DFT results

- NbAu₂SbO₆ (space group C2/m): r2SCANh ΔH_f -1.5 eV per atom
- La2Cu3O6 (space group Cmm2): r2SCAN+U+rVV10 ΔH_f -1.9 eV per atom
- Ni₂H₂O (space group P3̄m1): r2SCAN+rVV10 ΔH_f -0.4 eV per atom
- RuCu₂O₃ (space group P1̄): r²SCAN ΔH_f -0.8 eV per atom
- CdBr₂Cl₃ (space group P1̄), NSP calculation: r2SCAN+rVV10 ΔH_f -0.7 eV per atom
- Ag₃Sc₂Sb₃ (space group P4mm): r2SCAN+rVV10 ΔH_f -0.5 eV per atom
- InCo₂Sc (space group Fm3̄m): r²SCAN ΔH_f -0.2 eV per atom
- SnZnBaSe₄ (space group Pnnm): r²SCAN ΔH_f -1.2 eV per atom
- Ga₂Zn₃Mn₄ (space group I4/mmm): r²SCAN ΔH_f -0.1 eV per atom
- Cu₃O₂ (space group Cmmm): r2SCAN+U ΔH_f -0.6 eV per atom
- In₉Pd₅Co (space group P31m): r²SCAN ΔH_f -0.4 eV per atom
- Sb₂F₅ (space group C2): r2SCAN+rVV10 ΔH_f -2.4 eV per atom